Simulation summary

With PBEsol, we obtain for intermetallic LiAg$_2$ in P$\bar{3}$m1 a computed bandgap energy of 0.00 eV.
Calculations on Na$_6$VO$_5$ (sodium vanadium oxide) in Cmcm with PBE+U yield a volume of 13.0 A^3/atom.